Relaxed structures from a DFT study of an As vacancy near the interface of Al2O3 on As-terminated GaAs(001)

They can include metastable forms and reference structures, such as a clean host or a free molecule. Learned potentials proposed many of the starting structures, and made any amorphous part.

A periodic cell (Al56As55Ga48H4O78, charge -3), relaxed in r2SCAN:
241
Lattice="11.3358 0 0 0 11.3358 0 -0.0883 -0.3394 31.3893" pbc="T T T"
As 9.531 3.467 0.2
As 3.623 3.568 0.262
As 1.119 6.58 0.287
As 7.505 7.344 0.326
As 0.841 0.448 0.395
H 0.047 5.527 0.51
As 10.289 10.061 0.56
As 4.822 10.187 0.738
As 6.532 0.63 0.916
Ga 8.511 5.34 1.512
Ga 11.124 2.547 1.742
Ga 2.687 5.303 1.724
Ga 5.35 2.719 1.79
Ga 0.007 8.104 1.846
Ga 5.856 8.212 1.906
Ga 2.724 11.058 1.916
Ga 8.539 10.98 2.098
As 7.029 3.994 3.071
As 4.21 6.765 3.081
As 1.282 3.894 3.184
As 9.812 6.728 3.166
As 4.09 1.205 3.307
As 1.408 9.521 3.277
As 9.887 1.174 3.364
As 7.106 9.586 3.464
Ga 11.223 5.319 4.633
Ga 5.609 5.355 4.583
Ga 2.662 2.574 4.725
Ga 8.372 2.596 4.69
Ga 2.832 8.1 4.667
Ga 11.302 10.989 4.707
Ga 5.577 11.08 4.723
Ga 8.5 8.098 4.763
As 4.143 3.978 6.022
As 1.354 6.712 6.039
As 1.329 1.087 6.131
As 6.978 1.165 6.123
As 9.796 3.986 6.12
As 6.99 6.75 6.07
As 4.178 9.593 6.068
As 9.893 9.58 6.117
Ga 11.225 2.515 7.534
Ga 2.817 5.407 7.54
Ga -0.013 8.147 7.507
Ga 5.535 8.128 7.528
Ga 2.764 10.982 7.537
Ga 8.428 11.018 7.521
Ga 5.517 2.615 7.554
Ga 8.344 5.379 7.605
As 4.185 1.062 8.902
Ga 7.053 3.844 8.924
As 1.398 3.886 8.902
As 9.892 6.767 8.899
As 1.397 9.519 8.926
As 7.046 9.531 8.903
As 9.825 1.097 8.972
As 4.376 6.575 8.988
Ga 11.281 5.29 10.296
Ga 2.891 8.044 10.262
Ga 11.286 10.933 10.32
Ga 5.659 10.998 10.305
Ga 2.868 2.524 10.401
Ga 8.372 2.536 10.447
Ga 8.417 8.065 10.395
As 4.438 4.049 11.518
As 6.964 6.5 11.597
As 1.407 1.003 11.697
As 1.416 6.659 11.713
As 4.257 9.535 11.697
As 7.073 1.001 11.83
As 9.881 3.921 11.792
As 9.864 9.515 11.755
Ga 11.289 2.415 13.046
Ga 5.618 2.575 13.048
Ga 2.895 5.186 13.05
Ga 5.758 8.08 12.998
Ga 11.284 8.032 13.104
Ga 2.858 10.948 13.133
Ga 8.427 5.371 13.204
Ga 8.486 10.914 13.242
As 4.277 1.147 14.496
As 1.413 3.734 14.452
As 4.285 6.75 14.476
As 1.388 9.451 14.475
As 9.952 1.058 14.558
As 7.027 9.454 14.615
As 7.042 3.847 14.665
As 9.935 6.68 14.69
Ga 11.262 4.988 15.912
Ga 2.843 8.112 15.905
Ga 0.112 10.944 15.899
Ga 5.668 11.065 15.892
Ga 2.825 2.445 15.999
Ga 5.485 5.247 15.981
Ga 8.531 2.416 16.07
Ga 8.548 8.176 16.1
As 1.958 5.98 17.074
As 9.571 10.112 17.132
As 3.699 10.147 17.156
As 1.853 0.565 17.421
As 10.117 3.561 17.523
As 3.751 4.272 17.463
As 7.035 6.661 17.489
As 7.054 0.961 17.562
H 5.945 2.03 17.779
H 1.441 6.127 18.519
Al 8.695 5.211 18.555
Al 10.065 9.84 19.377
Al 4.262 10.267 19.475
O 9.745 6.122 19.651
Al 6.418 7.394 19.689
O 10.932 8.329 19.952
O 5.108 8.752 20.023
O 5.301 0.302 20.087
O 8.451 10.151 20.126
Al 7.289 0.147 20.187
O 2.738 2.014 20.248
O 8.186 4.361 20.155
O 2.278 7.533 20.207
O 2.609 10.319 20.187
Al 1.501 0.579 20.339
O 5.489 3.264 20.423
Al 1.225 9.09 20.367
O 0.083 10.654 20.393
Al 4.451 1.81 20.548
O 5.146 6.271 20.451
O 8.262 1.62 20.563
O 0.272 1.966 20.604
O 0.361 4.638 20.601
Al 1.559 5.933 20.673
Al 3.974 7.577 20.691
Al 7.252 3.085 20.807
O 2.85 4.698 20.775
O 7.758 7.761 20.77
Al 1.543 3.283 20.902
Al 9.894 4.764 20.878
Al 9.601 7.43 20.875
Al 4.595 4.714 21.112
Al 9.99 1.67 21.266
Al 7.889 9.265 21.82
O 9.711 3.282 22.057
O 9.734 6.067 22.125
O 9.616 8.895 22.132
O 1.086 9.067 22.146
O 7.197 10.934 22.083
O 1.806 0.618 22.244
O 4.412 1.722 22.329
Al 10.944 10.114 22.335
O 1.359 6.382 22.425
O 3.789 7.732 22.43
O 10.137 0.387 22.46
O 7.016 2.953 22.593
O 4.835 4.556 22.843
O 1.5 3.456 22.855
Al 3.428 0.403 22.996
Al 2.087 7.916 22.979
O 4.164 10.255 22.984
O 6.7 8.533 23.157
Al 4.961 8.815 23.256
Al 5.448 2.643 23.431
Al 8.584 3.09 23.408
Al 1.376 1.802 23.506
Al 1.329 5.088 23.623
Al 7.497 0.242 23.709
Al 9.54 5.976 23.84
O 8.641 1.557 24.189
O 11.175 10.289 24.154
O 6.011 0.965 24.352
O 8.523 4.545 24.364
Al 10.039 0.392 24.459
O 2.758 1.155 24.473
O -0.013 1.728 24.51
O 8.76 7.41 24.45
O 8.634 10.429 24.535
Al 4.602 5.086 24.584
O 11.125 5.455 24.553
O 2.741 5.623 24.574
O 2.06 8.478 24.642
Al 6.754 7.684 24.811
O 4.965 3.351 24.944
O 4.934 8.243 24.93
O 6.31 5.95 25.021
Al 9.124 8.915 25.324
Al 0.775 9.513 25.366
Al 7.54 4.926 25.847
Al 3.481 9.016 25.781
O 4.251 10.606 25.944
Al 5.602 0.392 25.986
Al 2.85 0.563 26.165
Al -0.027 1.987 26.265
Al 10.836 5.113 26.34
O 7.582 8.537 26.258
O 10.726 8.773 26.283
O 1.908 10.357 26.345
Al 2.698 6.045 26.377
O 10.301 0.53 26.473
O 4.139 5.074 26.462
O 9.045 5.655 26.635
Al 4.738 3.421 26.726
O 10.612 3.474 26.65
O 4.438 1.539 26.815
O 1.664 1.857 26.812
O 6.974 0.09 26.924
O 3.139 7.704 26.947
O 6.572 3.874 26.959
O 1.084 5.642 26.967
Al 7.719 8.416 27.989
Al 11.108 8.748 28.104
Al 10.293 0.39 28.254
O 3.803 3.202 28.392
Al 8.859 5.647 28.417
O 7.439 6.747 28.492
Al 6.914 0.164 28.643
Al 1.599 2.358 28.557
O 9.403 8.651 28.614
O 0.182 10.416 28.644
Al 4.412 1.443 28.741
O 11.101 1.88 28.749
Al 6.803 3.599 28.743
O 1.012 7.654 28.67
Al 2.94 7.738 28.746
O 8.476 4.019 28.911
O 10.53 5.475 28.867
Al 1.014 5.763 28.926
O 5.104 -0.206 28.98
O 6.219 1.956 28.972
O 2.887 5.922 29.034
O 8.777 0.053 29.097
O 2.616 0.94 29.059
O 1.062 3.911 29.201
O 7.092 9.562 29.202
O 4.824 7.821 29.271
Al 10.523 3.599 29.416
O 5.655 4.899 29.383
O 2.914 9.462 29.358
Al 3.893 4.519 29.625
Al 1.726 10.785 29.588
Al 6.103 6.604 29.744
Al 4.73 9.58 29.741
Al 8.778 9.772 29.963
H 6.822 0.445 30.841

A periodic cell (Al56As55Ga48H4O78, charge -2, net moment 1 μB), relaxed in r2SCAN:
241
Lattice="11.3358 0 0 0 11.3358 0 -0.0883 -0.3394 31.3893" pbc="T T T"
As 9.639 3.446 0.07
As 3.681 3.531 0.28
As 1.114 6.522 0.285
As 1.096 0.521 0.437
As 7.494 7.243 0.36
H 0.064 5.452 0.528
As 10.252 10.043 0.54
As 4.908 10.136 0.761
As 6.604 0.572 0.963
Ga 8.554 5.241 1.441
Ga 11.215 2.471 1.615
Ga 2.724 5.269 1.718
Ga 5.431 2.677 1.785
Ga 11.302 8.117 1.763
Ga 2.858 11.07 1.912
Ga 5.908 8.182 1.953
Ga 8.578 10.857 2.128
As 7.099 3.949 3.077
As 4.262 6.722 3.108
As 9.835 6.674 3.131
As 1.33 3.837 3.168
As 1.464 9.492 3.201
As 9.926 1.14 3.309
As 4.217 1.173 3.343
As 7.144 9.516 3.59
Ga 5.686 5.322 4.591
Ga 11.273 5.298 4.559
Ga 2.868 8.094 4.612
Ga 0.019 10.948 4.609
Ga 2.751 2.535 4.694
Ga 8.433 2.537 4.666
Ga 8.542 7.94 4.833
Ga 5.666 11.118 4.823
As 4.213 3.96 6.04
As 1.365 6.721 5.981
As 1.431 1.003 6.051
As 9.908 3.906 6.064
As 4.261 9.528 6.061
As 9.925 9.561 6.064
As 7.009 1.303 6.265
As 7.126 6.476 6.262
Ga 0.008 2.434 7.402
Ga 2.766 5.356 7.417
Ga 0.003 8.138 7.442
Ga 8.478 11.034 7.444
Ga 5.694 8.089 7.455
Ga 2.845 10.945 7.48
Ga 5.563 2.885 7.84
Ga 8.549 4.918 7.877
As 4.222 6.71 8.847
As 4.218 1.08 8.874
As 9.911 1.095 8.855
As 1.395 3.879 8.854
As 9.936 6.723 8.865
As 1.41 9.53 8.874
As 7.084 9.564 8.856
Ga 8.546 2.944 9.85
Ga 5.573 4.859 9.821
Ga 2.769 2.431 10.303
Ga 0.025 5.344 10.283
Ga 8.454 8.073 10.265
Ga 2.859 8.152 10.307
Ga 11.278 10.932 10.267
Ga 5.72 11.072 10.259
As 7.198 1.275 11.504
As 6.99 6.515 11.497
As 1.365 0.981 11.68
As 4.213 3.9 11.652
As 9.882 3.968 11.67
As 1.427 6.735 11.713
As 9.836 9.531 11.687
As 4.298 9.614 11.65
Ga 5.719 8.101 12.932
Ga 11.238 2.429 12.972
Ga 5.723 2.54 12.999
Ga 2.829 5.311 13.121
Ga 8.423 5.333 13.131
Ga 11.25 8.09 13.081
Ga 2.862 10.974 13.107
Ga 8.478 11.068 13.054
As 4.297 1.175 14.427
As 1.36 3.76 14.389
As 1.385 9.485 14.434
As 9.931 1.089 14.508
As 4.317 6.803 14.464
As 7.05 9.534 14.468
As 7.036 3.88 14.626
As 9.882 6.713 14.61
Ga 5.67 11.082 15.835
Ga 2.818 2.482 15.926
Ga 11.218 5.027 15.858
Ga 2.838 8.161 15.877
Ga 0.111 10.979 15.863
Ga 8.517 2.435 16.044
Ga 5.499 5.291 15.983
Ga 8.534 8.248 16.035
As 1.925 6.048 16.976
As 9.593 10.131 17.124
As 3.705 10.187 17.126
As 1.862 0.615 17.358
As 3.707 4.323 17.399
As 7.042 0.977 17.51
As 10.105 3.6 17.479
As 7.045 6.709 17.479
H 5.919 2.038 17.69
H 1.459 6.286 18.401
Al 8.691 5.225 18.576
Al 10.033 9.842 19.397
Al 4.228 10.271 19.478
O 9.726 6.119 19.695
Al 6.385 7.401 19.702
O 10.89 8.334 19.968
O 5.056 8.743 20.011
O 5.291 0.298 20.088
O 8.408 10.141 20.115
O 8.172 4.348 20.151
O 2.224 7.5 20.239
O 2.566 10.319 20.177
Al 7.26 0.134 20.251
O 2.71 1.994 20.278
Al 1.466 0.576 20.421
O 5.465 3.256 20.428
O 5.115 6.268 20.449
Al 1.179 9.083 20.396
O 0.055 10.66 20.405
O 8.24 1.611 20.559
Al 4.429 1.801 20.578
O 0.244 1.969 20.616
O 0.342 4.638 20.634
Al 3.933 7.567 20.707
Al 7.233 3.078 20.818
O 2.83 4.687 20.816
Al 1.536 5.918 20.792
O 7.729 7.754 20.788
Al 9.871 4.766 20.926
Al 9.579 7.428 20.921
Al 1.518 3.272 20.957
Al 4.582 4.709 21.138
Al 9.968 1.663 21.29
Al 7.857 9.248 21.855
O 9.679 3.274 22.071
O 7.195 10.931 22.108
O 9.723 6.063 22.179
O 9.59 8.907 22.152
O 1.052 9.064 22.174
O 1.757 0.63 22.299
O 4.387 1.711 22.352
O 3.753 7.732 22.443
Al 10.916 10.126 22.4
O 10.13 0.405 22.498
O 1.319 6.374 22.515
O 7 2.92 22.599
O 1.463 3.45 22.907
O 4.839 4.554 22.855
Al 3.392 0.403 23.033
Al 2.059 7.921 23.029
O 4.138 10.259 22.951
O 6.669 8.535 23.167
Al 4.927 8.822 23.275
Al 8.56 3.072 23.429
Al 5.44 2.611 23.456
Al 1.328 1.804 23.6
Al 7.503 0.228 23.745
Al 1.3 5.072 23.723
Al 9.532 5.95 23.911
O 8.626 1.552 24.235
O 11.185 10.327 24.204
O 6.005 0.948 24.366
O 8.486 4.523 24.374
O 2.737 1.139 24.512
O 8.748 7.41 24.462
Al 10.031 0.41 24.572
O -0.051 1.791 24.638
Al 4.593 5.074 24.596
O 2.752 5.622 24.602
O 8.638 10.418 24.57
O 11.093 5.394 24.662
O 2.046 8.494 24.683
Al 6.729 7.68 24.826
O 4.913 8.253 24.944
O 4.936 3.334 24.95
O 6.283 5.946 25.021
Al 9.107 8.897 25.367
Al 0.763 9.525 25.424
Al 7.499 4.91 25.85
Al 3.47 9.023 25.826
Al 5.607 0.383 26.009
O 4.247 10.611 25.961
Al 2.849 0.569 26.215
O 7.552 8.524 26.271
O 10.716 8.761 26.32
Al -0.046 1.986 26.439
Al 2.731 6.044 26.408
O 1.908 10.361 26.396
O 10.284 0.497 26.523
O 4.158 5.06 26.486
Al 10.816 5.141 26.518
O 8.977 5.652 26.619
Al 4.728 3.403 26.736
O 4.462 1.538 26.839
O 1.697 1.908 26.807
O 6.983 0.074 26.937
O 10.582 3.482 26.944
O 6.559 3.836 26.954
O 1.136 5.622 26.976
O 3.16 7.701 26.982
Al 7.684 8.399 28.002
Al 11.097 8.7 28.162
Al 10.309 0.296 28.312
O 3.744 3.173 28.421
Al 8.825 5.677 28.406
O 7.401 6.737 28.512
Al 1.731 2.379 28.561
O 9.372 8.612 28.627
Al 6.933 0.146 28.66
O 11.184 1.78 28.686
Al 6.817 3.582 28.738
O 10.546 5.531 28.657
O 1.037 7.634 28.703
O 0.203 10.354 28.703
Al 4.442 1.416 28.763
Al 2.964 7.726 28.786
O 8.485 4.035 28.879
Al 1.042 5.753 28.947
O 5.137 -0.215 29.017
O 2.667 0.892 28.994
O 6.236 1.946 28.987
O 8.769 -0.014 29.124
Al 10.524 3.538 29.111
O 1.047 3.899 29.148
O 2.909 5.903 29.068
O 7.039 9.521 29.215
O 4.833 7.784 29.303
O 5.659 4.859 29.367
O 2.961 9.446 29.395
Al 1.775 10.775 29.61
Al 3.909 4.501 29.652
Al 6.088 6.56 29.781
Al 4.798 9.549 29.755
Al 8.718 9.695 30.026
H 6.948 0.364 30.9

A periodic cell (Al56As55Ga48H4O78, charge -2, net moment 1 μB), relaxed in r2SCAN:
241
Lattice="11.3358 0 0 0 11.3358 0 -0.0883 -0.3394 31.3893" pbc="T T T"
As 9.597 3.436 0.031
As 3.635 3.499 0.256
As 1.078 6.491 0.261
As 7.544 7.281 0.292
As 0.856 0.367 0.376
H 0.012 5.43 0.475
As 10.312 9.976 0.554
As 4.85 10.118 0.741
As 6.565 0.547 0.94
Ga 8.556 5.242 1.437
Ga 11.122 2.478 1.629
Ga 2.66 5.23 1.703
Ga 5.384 2.664 1.777
Ga -0.002 8.01 1.848
Ga 5.88 8.128 1.871
Ga 2.739 10.982 1.89
Ga 8.559 10.863 2.125
As 7.061 3.954 3.033
As 4.204 6.706 3.031
As 1.244 3.821 3.151
As 9.808 6.622 3.165
As 1.419 9.446 3.248
As 4.111 1.134 3.268
As 9.919 1.115 3.299
As 7.135 9.426 3.482
Ga 5.653 5.372 4.542
Ga 2.665 2.514 4.649
Ga 8.472 2.585 4.634
Ga 2.836 8.028 4.632
Ga 5.602 10.979 4.637
Ga 11.172 5.191 4.666
Ga 11.308 10.918 4.657
Ga 8.46 7.885 4.849
As 4.168 3.932 5.923
As 7.043 1.071 5.959
As 1.347 6.659 6.014
As 4.202 9.534 6.023
As 1.357 1.028 6.066
As 9.909 9.481 6.069
As 9.68 3.999 6.209
As 7.055 6.441 6.247
Ga 5.672 2.58 7.314
Ga 11.234 2.518 7.379
Ga 2.804 5.303 7.441
Ga 5.677 8.106 7.387
Ga 8.469 10.98 7.409
Ga 11.273 8.042 7.53
Ga 2.82 10.979 7.474
Ga 7.047 3.972 8.724
As 9.738 6.577 8.727
As 4.279 1.126 8.791
As 9.905 1.065 8.841
As 1.363 3.896 8.847
As 4.207 6.787 8.848
As 1.391 9.539 8.848
As 7.075 9.554 8.841
Ga 2.853 2.523 10.228
Ga 8.548 2.615 10.209
Ga 11.272 5.415 10.193
Ga 5.759 5.469 10.231
Ga 8.596 8.13 10.196
Ga 5.707 11.061 10.218
Ga 2.82 8.193 10.306
Ga -0.007 10.972 10.262
As 1.433 1.072 11.637
As 4.305 3.997 11.616
As 7.141 1.149 11.659
As 9.914 3.995 11.702
As 1.405 6.729 11.685
As 7.139 6.827 11.73
As 9.89 9.588 11.702
As 4.278 9.655 11.653
Ga -0.033 2.484 12.986
Ga 5.723 2.603 13.038
Ga 2.851 5.34 13.098
Ga 11.289 8.119 13.076
Ga 5.719 8.279 13.06
Ga 2.867 11.041 13.101
Ga 8.521 11.039 13.145
Ga 8.482 5.362 13.199
As 1.41 3.805 14.415
As 1.409 9.531 14.436
As 9.981 1.13 14.516
As 4.298 1.231 14.455
As 4.323 6.847 14.472
As 9.936 6.762 14.65
As 7.068 9.61 14.598
As 7.063 3.919 14.656
Ga 5.688 -0.155 15.893
Ga 11.267 5.073 15.88
Ga 2.857 8.207 15.887
Ga 0.141 11.016 15.877
Ga 2.84 2.533 15.968
Ga 5.517 5.34 15.991
Ga 8.566 2.473 16.057
Ga 8.567 8.269 16.087
As 1.956 6.09 17.01
As 3.727 10.231 17.14
As 9.62 10.175 17.139
As 1.88 0.648 17.388
As 3.742 4.376 17.431
As 10.155 3.631 17.489
As 7.076 6.724 17.494
As 7.072 1.056 17.553
H 5.979 2.142 17.752
H 1.461 6.297 18.433
Al 8.721 5.24 18.578
Al 10.058 9.857 19.401
Al 4.254 10.281 19.484
O 9.751 6.135 19.699
Al 6.414 7.412 19.711
O 10.916 8.347 19.969
O 5.082 8.753 20.017
O 5.316 0.307 20.09
O 8.199 4.358 20.15
O 8.43 10.15 20.119
Al 7.288 0.151 20.244
O 2.251 7.516 20.24
O 2.591 10.329 20.178
O 2.738 2.013 20.272
Al 1.491 0.592 20.392
O 5.489 3.266 20.425
Al 1.207 9.095 20.394
O 0.076 10.672 20.414
O 5.144 6.277 20.455
O 8.273 1.623 20.565
Al 4.454 1.811 20.571
O 0.269 1.982 20.605
O 0.364 4.648 20.628
Al 3.96 7.574 20.705
Al 7.257 3.087 20.809
O 2.852 4.703 20.813
Al 1.557 5.931 20.775
O 7.757 7.765 20.796
Al 1.543 3.286 20.945
Al 9.895 4.777 20.924
Al 9.605 7.441 20.925
Al 4.604 4.717 21.131
Al 9.997 1.68 21.285
Al 7.884 9.265 21.852
O 9.707 3.288 22.072
O 7.215 10.944 22.105
O 9.746 6.071 22.18
O 9.617 8.923 22.154
O 1.079 9.074 22.171
O 1.778 0.638 22.28
O 4.409 1.713 22.345
O 3.777 7.732 22.442
Al 10.948 10.144 22.383
O 10.156 0.423 22.498
O 1.334 6.382 22.504
O 7.018 2.923 22.591
O 1.485 3.457 22.894
O 4.858 4.549 22.851
Al 3.408 0.406 23.016
Al 2.082 7.924 23.016
O 4.151 10.26 22.952
O 6.69 8.546 23.165
Al 4.948 8.826 23.269
Al 5.457 2.619 23.446
Al 8.578 3.077 23.419
Al 1.349 1.81 23.578
Al 7.52 0.239 23.74
Al 1.311 5.076 23.705
Al 9.542 5.948 23.907
O 8.644 1.561 24.23
O 11.216 10.346 24.189
O 6.024 0.952 24.368
O 8.493 4.524 24.368
Al 10.055 0.422 24.543
O 2.751 1.141 24.497
O 8.752 7.407 24.453
O -0.027 1.809 24.622
Al 4.605 5.07 24.589
O 2.764 5.618 24.587
O 8.662 10.427 24.554
O 11.105 5.389 24.655
O 2.064 8.49 24.672
Al 6.746 7.677 24.815
O 4.944 3.329 24.945
O 4.931 8.248 24.936
O 6.291 5.944 25.019
Al 9.118 8.902 25.339
Al 0.783 9.527 25.402
Al 7.503 4.903 25.845
Al 3.489 9.015 25.812
O 4.265 10.604 25.949
Al 5.624 0.378 26.006
Al 2.867 0.56 26.191
O 7.568 8.538 26.255
O 10.73 8.754 26.285
Al -0.02 1.989 26.415
Al 2.736 6.036 26.387
O 1.926 10.356 26.386
O 10.302 0.508 26.496
O 4.16 5.05 26.482
Al 10.824 5.134 26.507
O 8.988 5.643 26.603
Al 4.73 3.393 26.729
O 4.466 1.525 26.84
O 1.717 1.887 26.811
O 6.998 0.073 26.942
O 10.598 3.475 26.943
O 6.557 3.832 26.955
O 1.147 5.611 26.965
O 3.17 7.688 26.963
Al 7.699 8.406 27.983
Al 11.109 8.679 28.115
Al 10.325 0.302 28.274
O 3.745 3.16 28.416
Al 8.829 5.677 28.389
O 7.397 6.738 28.459
Al 1.738 2.37 28.563
O 10.55 5.529 28.636
O 9.394 8.593 28.608
O 0.197 10.336 28.646
Al 6.941 0.137 28.664
O 11.203 1.771 28.682
Al 6.815 3.577 28.738
O 1.044 7.623 28.677
Al 4.442 1.404 28.767
Al 2.967 7.711 28.761
O 8.481 4.038 28.86
Al 1.045 5.744 28.932
O 5.138 -0.234 28.997
O 2.657 0.884 29.049
O 6.235 1.937 28.991
O 8.804 -0.005 29.113
Al 10.53 3.529 29.089
O 1.051 3.894 29.138
O 2.913 5.899 29.07
O 7.094 9.533 29.215
O 4.84 7.79 29.276
O 5.655 4.859 29.378
O 2.946 9.432 29.36
Al 3.902 4.488 29.649
Al 1.746 10.741 29.568
Al 6.102 6.568 29.738
Al 4.761 9.547 29.746
Al 8.782 9.707 29.979
H 6.897 0.334 30.872

A periodic cell (Al56As55Ga48H4O78, charge -2, net moment 1 μB), relaxed in r2SCAN:
241
Lattice="11.3358 0 0 0 11.3358 0 -0.0883 -0.3394 31.3893" pbc="T T T"
As 9.618 3.462 0.06
As 3.633 3.563 0.29
As 1.074 6.549 0.268
As 7.485 7.257 0.345
As 1.084 0.555 0.428
H 0.008 5.494 0.506
As 10.237 10.084 0.536
As 4.889 10.168 0.742
As 6.569 0.622 0.928
Ga 8.534 5.257 1.434
Ga 11.192 2.503 1.612
Ga 2.658 5.298 1.72
Ga 5.386 2.703 1.782
Ga 11.277 8.148 1.753
Ga 5.889 8.203 1.92
Ga 2.835 11.087 1.901
Ga 8.554 10.938 2.086
As 7.073 3.964 3.063
As 9.825 6.693 3.12
As 4.216 6.753 3.068
As 1.258 3.872 3.191
As 1.433 9.521 3.198
As 4.17 1.198 3.335
As 9.905 1.189 3.312
As 7.122 9.583 3.513
Ga 5.632 5.342 4.53
Ga 11.182 5.3 4.629
Ga 2.829 8.104 4.595
Ga -0.004 10.991 4.607
Ga 2.697 2.56 4.683
Ga 8.41 2.579 4.682
Ga 8.543 8.05 4.726
Ga 5.631 11.122 4.775
As 4.213 3.936 6.002
As 1.363 6.708 5.986
As 4.192 9.582 6.027
As 1.353 1.067 6.081
As 7.044 6.678 6.064
As 9.936 9.572 6.058
As 7.006 1.246 6.216
As 9.726 3.999 6.202
Ga 11.275 2.537 7.442
Ga 2.812 5.351 7.403
Ga 0.02 8.142 7.44
Ga 5.621 8.149 7.399
Ga 8.443 10.986 7.438
Ga 2.788 10.967 7.474
Ga 5.571 2.736 7.741
Ga 8.236 5.334 7.824
As 4.36 6.609 8.818
As 4.205 1.031 8.866
As 9.955 1.003 8.855
As 1.444 3.869 8.854
As 9.943 6.773 8.87
As 1.472 9.464 8.881
As 7.092 9.51 8.858
Ga 6.123 4.762 9.301
Ga 0.022 5.31 10.213
Ga 5.671 10.956 10.22
Ga 2.881 2.473 10.329
Ga 2.94 8.03 10.289
Ga 8.497 8.084 10.339
Ga 0.047 10.872 10.3
Ga 8.75 2.22 10.539
As 4.46 3.988 11.464
As 7.037 6.535 11.545
As 1.437 0.999 11.673
As 9.906 3.966 11.712
As 1.45 6.653 11.692
As 4.304 9.537 11.679
As 9.908 9.522 11.734
As 7.073 1 11.751
Ga -0.025 2.408 13.012
Ga 5.686 2.593 13.034
Ga 2.96 5.237 13.022
Ga 5.791 8.085 12.973
Ga -0.018 8.04 13.088
Ga 2.89 10.952 13.11
Ga 8.428 5.365 13.185
Ga 8.542 10.926 13.218
As 4.318 1.156 14.444
As 1.449 3.756 14.377
As 1.424 9.459 14.446
As 9.98 1.073 14.543
As 4.347 6.769 14.454
As 9.947 6.69 14.643
As 7.064 9.472 14.579
As 7.075 3.86 14.653
Ga 2.846 2.454 15.943
Ga -0.042 5.008 15.861
Ga 2.887 8.133 15.877
Ga 0.151 10.946 15.886
Ga 5.704 11.089 15.875
Ga 5.524 5.271 15.988
Ga 8.563 2.425 16.073
Ga 8.578 8.194 16.097
As 1.982 6.024 16.997
As 9.619 10.112 17.137
As 3.736 10.171 17.141
As 1.891 0.592 17.375
As 3.75 4.293 17.415
As 7.072 0.988 17.54
As 10.16 3.595 17.488
As 7.064 6.677 17.501
H 5.965 2.064 17.719
H 1.498 6.247 18.42
Al 8.724 5.212 18.583
Al 10.048 9.843 19.413
Al 4.244 10.27 19.494
O 9.743 6.119 19.705
Al 6.401 7.396 19.716
O 10.905 8.333 19.98
O 5.074 8.742 20.025
O 5.304 0.301 20.095
O 8.421 10.141 20.124
O 8.198 4.337 20.151
O 2.238 7.502 20.245
O 2.581 10.319 20.187
Al 7.275 0.136 20.262
O 2.721 1.996 20.28
Al 1.478 0.577 20.428
O 5.478 3.257 20.431
Al 1.195 9.084 20.406
O 0.068 10.661 20.416
O 5.126 6.267 20.457
O 8.255 1.611 20.572
Al 4.439 1.803 20.581
O 0.255 1.97 20.622
O 0.353 4.638 20.641
Al 3.946 7.568 20.717
Al 7.246 3.078 20.822
O 2.84 4.689 20.817
Al 1.547 5.92 20.792
O 7.744 7.753 20.798
Al 9.886 4.766 20.939
Al 9.593 7.428 20.93
Al 1.529 3.274 20.962
Al 4.591 4.708 21.139
Al 9.981 1.667 21.3
Al 7.869 9.25 21.864
O 9.693 3.277 22.084
O 7.204 10.932 22.114
O 9.731 6.064 22.189
O 9.602 8.91 22.16
O 1.064 9.066 22.183
O 1.765 0.634 22.304
O 4.392 1.72 22.354
Al 10.929 10.129 22.407
O 10.14 0.407 22.506
O 1.324 6.377 22.516
O 3.761 7.734 22.452
O 7.007 2.928 22.601
O 1.47 3.455 22.912
O 4.844 4.554 22.857
O 4.145 10.267 22.949
Al 3.4 0.411 23.04
Al 2.067 7.92 23.038
O 6.673 8.539 23.169
Al 4.933 8.83 23.279
Al 8.566 3.076 23.435
Al 5.444 2.626 23.455
Al 1.333 1.809 23.604
Al 1.301 5.076 23.726
Al 7.505 0.234 23.751
Al 9.533 5.954 23.919
O 8.629 1.556 24.238
O 11.192 10.333 24.209
O 6.005 0.957 24.364
O 8.486 4.528 24.378
O 2.74 1.147 24.516
O 8.748 7.416 24.464
Al 10.035 0.414 24.571
O -0.05 1.799 24.639
Al 4.593 5.082 24.598
O 2.753 5.632 24.602
O 8.642 10.422 24.57
O 11.094 5.399 24.667
O 2.049 8.499 24.689
Al 6.731 7.686 24.827
O 4.917 8.263 24.948
O 4.938 3.343 24.953
O 6.281 5.954 25.02
Al 9.107 8.903 25.368
Al 0.765 9.529 25.431
Al 3.473 9.031 25.829
Al 7.495 4.916 25.85
Al 5.602 0.395 26.006
O 4.244 10.621 25.96
Al 2.844 0.577 26.219
O 7.551 8.534 26.27
O 10.714 8.767 26.322
Al -0.05 1.995 26.437
Al 2.73 6.053 26.41
O 1.907 10.37 26.402
O 10.282 0.506 26.523
O 4.156 5.069 26.487
Al 10.813 5.151 26.524
O 8.972 5.662 26.615
Al 4.725 3.413 26.738
O 4.455 1.549 26.836
O 1.692 1.917 26.809
O 6.983 0.089 26.929
O 10.576 3.491 26.945
O 6.554 3.846 26.956
O 1.136 5.629 26.976
O 3.16 7.709 26.983
Al 7.677 8.409 28.001
Al 11.089 8.71 28.164
Al 10.302 0.306 28.311
O 3.739 3.183 28.424
Al 8.817 5.691 28.402
O 7.389 6.746 28.502
Al 1.722 2.389 28.564
O 10.54 5.546 28.644
O 9.364 8.622 28.629
Al 6.926 0.158 28.651
O 11.177 1.789 28.689
Al 6.81 3.594 28.739
O 1.031 7.646 28.698
O 0.195 10.364 28.703
Al 4.434 1.426 28.755
Al 2.955 7.737 28.785
O 8.478 4.048 28.874
Al 1.035 5.764 28.946
O 5.128 -0.206 28.995
O 2.662 0.902 28.993
O 6.227 1.958 28.982
O 8.76 -0.001 29.119
Al 10.514 3.547 29.104
O 1.037 3.91 29.146
O 2.901 5.915 29.068
O 7.028 9.534 29.209
O 4.824 7.796 29.299
O 5.648 4.866 29.371
O 2.951 9.458 29.39
Al 1.766 10.787 29.608
Al 3.896 4.512 29.656
Al 4.79 9.563 29.742
Al 6.077 6.57 29.773
Al 8.706 9.709 30.024
H 6.882 0.447 30.863
